First-principles data

ordered Hf0.75Ti0.25N (R-3m) by r²SCAN => formation enthalpy -1.88 eV/atom
intermetallic LaGd3 (P63/mmc) by r2SCAN+rVV10 => formation enthalpy 0.01 eV/atom
strontium tin selenide (Sr2SnSe3) (C2/c) by r²SCAN => formation enthalpy -1.70 eV/atom
OsSn7Si16O48 (P2) by r²SCAN => formation enthalpy -2.53 eV/atom
intermetallic BaCu5Al (P-3) by r²SCAN => formation enthalpy -0.09 eV/atom
CuHf3V8O24 (P-1) by HSE06 => formation enthalpy -2.69 eV/atom
anti-bixbyite zinc nitride by HSE06 => formation enthalpy 0.06 eV/atom; vs experiment: formation enthalpy -22.6 kJ/mol (cubic, 298 K)
niobium copper aluminum silicide (NbCuAlSi) (Pmmm) by r²SCAN => formation enthalpy -0.28 eV/atom
potassium silver lead iodide (K5AgPb3I12) (Pm) by HSEsol => formation enthalpy -1.09 eV/atom
Ta2N (P-3m1), no spin by r²SCAN => formation enthalpy -0.91 eV/atom; vs experiment: Ta2N (hexagonal): formation enthalpy -64.7 kcal/mol (298 K)
lithium zirconium nitride (Li12Zr26N39) (P-3) by r²SCAN => formation enthalpy -1.62 eV/atom
Sr2Cu2Al (Immm) by r²SCAN => formation enthalpy -0.15 eV/atom